First-principles data

Mobile holes (h⁺) in BiMgO3 (space group Pnma) was studied in r2SCAN+SOC (remark: The undoped crystal's own electrons and holes change the coefficient by 10 μV/K or more up to 10²¹ per cm³ at 300 K, up to 10²¹ at 600 K and up to 10²¹ at 900 K, and the second set's often at heavier doping and lower temperature too. Those values hang on the overlap, and on giving electrons and holes the same relaxation time. r2SCAN can close a real gap. HSE06 gives these bands no gap), where its thermoelectric power at room temperature and a carrier density of 1e+18 cm⁻³ equals 1 μV K⁻¹, its thermoelectric power at room temperature and a carrier density of 1e+19 cm⁻³ equals 2 μV K⁻¹, its thermoelectric power at room temperature and a carrier density of 1e+20 cm⁻³ equals 8 μV K⁻¹ and its thermoelectric power at room temperature and a carrier density of 1e+21 cm⁻³ equals 35 μV K⁻¹.
AgMnCr4S8 (space group F-43m) was studied in r2SCAN, where its nearest-neighbour bond length d(Cr–S) equals 2.38 Å, its nearest-neighbour bond length d(Mn–S) equals 2.38 Å and its nearest-neighbour bond length d(Ag–S) equals 2.44 Å.
Within r2SCAN and HSE06, Gd2Ti4O11 (space group C2/c) is found to have a high-frequency dielectric constant of 4.58, a phonon contribution to the static permittivity of 20.7, a refractive index of 2.14, a birefringence magnitude of 0.110, a normal-incidence reflectivity from ε_∞ of 0.132 and an electronic polarizability of 26.2 Å³ per formula unit.
Within r2SCAN, BaTb2O4 (space group Pnma) (remark: without LO-TO splitting) is found to have an ω_max(Γ) of 576 cm^-1.